According to LDA, an atomically thin sheet of HfSeTe in P3m1, #156 (number of layers: 3) has a DOS near E$_F$ (about ±0.2 eV) of 0.232 states/eV per atom.
According to PET-OMat-S+D3(BJ) (machine-learned potential), Ga$_5$InSe$_4$S$_2$ in Cm, #8 has a lowest ω$_{opt}$(Γ) (< 0 if imaginary) of 50.47 1/cm.
At the GGA-PBEsol level, Ni$_3$CoHf$_6$Si$_6$ in Cm, #8 shows a DOS near E$_F$ (about ±0.4 eV) of 0.552 states/eV per atom and a mixing enthalpy with respect to Cmcm Hf$_3$Co$_2$Si$_3$ and Cmcm Hf$_3$Ni$_2$Si$_3$ of 1.747 meV/atom.
According to GGA-PBEsol, γ-molybdenum monocarbide(11$\bar{2}$0) in P$\bar{6}$m2, #187 (film thickness 5.8 Å) has a mean nearest-neighbour distance of 2.078 Å, a slab thickness between the outermost nuclei of 4.126 Å and a minimum nearest-neighbour distance of 2.018 Å.
At the GGA-PBEsol level, Y at the Zr position (YZr) in hafnium zirconate in P2$_1$, #4 (1/4 substitution) (remark: doubtful: it includes the strain energy of another functional's geometry) shows an energy of substitution of 2.37 eV.
According to r²SCAN, InScN$_2$(11$\bar{2}$0) in R$\bar{3}$m, #166 (film thickness 6.5 Å) has an E$_{surf}$ of 2.20 J/m^2.
According to GGA-PBE, the (001) surface of PdAs2 in C2/c (8.0 Å film) (remark: doubtful: it includes the strain energy of another functional's geometry) has an E$_{surf}$ of 1.10 J/m^2.
According to r²SCAN, Ge at the Sn position (GeSn) in SnSe$_2$O$_6$ in Pa$\bar{3}$, #205 (1/4 substitution) (remark: doubtful) has a change in average atomic volume of -3.857 %.
According to r²SCAN, rock salt stannous selenide(110) in Fm$\bar{3}$m, #225 (film thickness 6.3 Å) has a mean nearest-neighbour distance of 2.918 Å, a slab thickness between the outermost nuclei of 4.081 Å and a minimum nearest-neighbour distance of 2.888 Å.
According to GGA-PBE, Cd$_5$ZnS$_2$Se$_4$ in R3, #146 has a m$_e$* of 0.09 m0.
According to GGA-PBEsol, zinc blende gallium bismide(110) (film thickness 9.0 Å) has a mean nearest-neighbour distance of 2.733 Å, a slab thickness between the outermost nuclei of 7.354 Å and a minimum nearest-neighbour distance of 2.723 Å.
According to MACE-MPA-0 (machine-learned potential), a neutral Co monovacancy (VCo) in FeCo in R$\bar{3}$m, #166 (in the iron-rich limit, using a cell of 32 atoms) has an E$_{form}$ of 1.96 eV.
At the HSE06 level, CaK$_2$C$_2$O$_6$ in R$\bar{3}$m, #166 shows a calculated widest DOS gap near the Fermi level E$_F$ of 6.358 eV and a calculated energy separation between the highest filled and lowest empty states of 6.358 eV.
At the HSE06@PBE level, ZnMgTe$_2$ in R3m, #160 shows a calculated min. direct gap of 2.186 eV.
According to LDA, Bi at the Nb position (BiNb) in WNbSe$_4$ in P$\bar{3}$m1, #164 (16.7% Bi doping) has a DOS near E$_F$ (about ±0.4 eV) of 0.348 states/eV per atom.
According to GGA-PBE, CsRbTl2Bi4O8 in C2 (remark: doubtful) has a b-axis lattice constant of 10.43 Å.